Simulation summary

r2SCAN+rVV10 predicts that a 4-atom Mg cluster on bare TiN(100) (lowest flat-lying form) has a shortest Mg-Mg distance within the cluster of 2.96 Å, a shortest distance to a surface N atom of 2.14 Å, a net Hirshfeld spin moment on the cluster of 0.0 μB and an adhesion energy against the free cluster frozen in this shape (positive if bound) of 5.39 eV.
r2SCAN+rVV10 gives a supported Mg4 cluster on low-cristobalite SiO<sub>2</sub>(101) covered with OSiMe3 at 2.4 groups/nm² and OH at 2.4 groups/nm² (lowest flat-lying form) (remark: the flat form isn't level) a shortest Mg-Mg distance within the cluster of 3.05 Å, a shortest distance to a surface H atom of 3.18 Å, a net Bader charge on the cluster of 0.16 e, a net Hirshfeld spin moment on the cluster of 0.0 μB and an adhesion energy against the free cluster frozen in this shape (positive if bound) of 0.36 eV.